First-principles data

Calculations on LaScO3/KTaO3 on La0.5Bi0.5ScO3(001) with a dielectric-dependent hybrid+SOC yield a hole barrier from the first layer into the second of -0.026 eV, a calculated first layer's gap of 6.178 eV and a calculated second layer's gap of 3.669 eV.
With a dielectric-dependent hybrid+SOC, we obtain for Ba0.5Pb0.5Zr0.5Sn0.5O3/PbZrO3 on Ba0.5Pb0.5Zr0.5Sn0.5O3(001) (remark: this method failed a lab check: barrier for electrons) an electron barrier from the first layer into the second of -0.536 eV.
With r2SCAN+rVV10, we obtain for a film of Co2MnGe (111) [Fm-3m] on BN (110) [F-43m] (remark: this method failed a lab check: work of separation) a work of separation of 2.41 J/m².
Calculations on the Ir (001)/La2SiO5 (100) (X1 oxyorthosilicate type) interface with r2SCAN+rVV10 with HSE06 band edges yield an electron barrier of 3.37 eV.
With r2SCAN+rVV10 with HSE06 band edges, we obtain for CdTe (110) [F-43m] covered by BeSiN2 (010) [Pna21] a valence offset (film less substrate) of -1.65 eV and a conduction offset (film less substrate) of 3.56 eV.
Calculations on ZnTiO3 (10-14) [R-3] covered by HfO2 (100) [P42/nmc] with r2SCAN+rVV10 with HSE06 band edges yield a valence offset (film less substrate) of 0.39 eV and a conduction offset (film less substrate) of 1.93 eV.
With r2SCAN+rVV10, we obtain for a film of TaN (10-11) [P-62m] on TiSi2 (111) [Fddd] a work of separation of 2.30 J/m², a shortest distance across of 1.81 Å and a contact potential of -0.51 eV.
With r2SCAN+rVV10, we obtain for a film of Mo (110) [Im-3m] on ZrS3 (001) [P21/m] a shortest distance across of 2.33 Å and an interface dipole of 0.04 eV.
With HSE06+SOC, we obtain for the Hg0.5Zn0.5S0.3125Se0.6875/In0.9375Ga0.0625P0.9375Sb0.0625 heterojunction on a (110) InP substrate (remark: this method failed a lab check: barrier for electrons) an electron barrier from the first layer into the second of 0.459 eV.
Calculations on ZrSeS on PtSe2 with HSE06 with r2SCAN's spin-orbit shift yield a calculated lower sheet's gap of 1.741 eV and a calculated upper sheet's gap of 1.376 eV.
With r2SCAN+rVV10 with HSE06 band edges, we obtain for AlInP2 (100) [P-4m2] [zincblende (110)] covered by RbLuO2 (0001) [R-3m] a valence offset (film less substrate) of 0.93 eV and a conduction offset (film less substrate) of 3.91 eV.
Calculations on a film of TiAl (101) [P4/mmm] on ZrSi2 (021) [Cmcm] with r2SCAN+rVV10 yield a work of separation of 3.16 J/m², a shortest distance across of 2.38 Å and a contact potential of -0.48 eV.
Calculations on a film of Sc3InN (110) [Pm-3m] on SiSe2 (010) [Ibam] with r2SCAN+rVV10 (remark: this method failed a lab check: work of separation) yield a work of separation of 1.87 J/m².
Calculations on an boron atom replacing silicon at the interface between Ti(0001) and the 4H-SiC(0001) substrate (impurity sheet density 3.05×10¹⁴ cm⁻²) with DFT (r2SCAN) (remark: a lone dopant may differ; an idealized interface; this method failed its lab check on Si and Ge) yield an energy relative to the main interface site (in place of Si, in the interior of 4H-SiC) of 2.04 eV, an energy relative to the main interface site (in place of Si, in the fifth atomic layer of 4H-SiC) of 1.60 eV, an energy relative to the main interface site (in place of Si, in the third atomic layer of 4H-SiC) of 1.18 eV and an energy relative to the main interface site (in place of Si, in the first atomic layer of 4H-SiC) of 0.00 eV.
With r2SCAN+rVV10, we obtain for a film of SrHg (110) [Pm-3m] on Ca3VN3 (001) [Cmcm] (remark: this method failed a lab check: work of separation) a work of separation of 1.16 J/m².
With r2SCAN with HSE06 band edges, we obtain for a crystalline MoYN2/amorphous HfO2 gate stack, interfacial oxygen 2 nm⁻² (remark: a learned potential made the glass; doubtful) a hole barrier of 4.101 eV.